Calculated properties

compound; symmetry; theory; remark; ions' part of the Pockels coefficient (r51) [pm/V]; ions' part of the Pockels coefficient (r22) [pm/V]; ions' part of the Pockels coefficient (r33) [pm/V]; ions' part of the Pockels coefficient (r13) [pm/V]
Ag3TiF7; R3m; DFT-r2SCAN; signs depend on the cell's orientation; -3.27; 2.27; 0.74; -1.32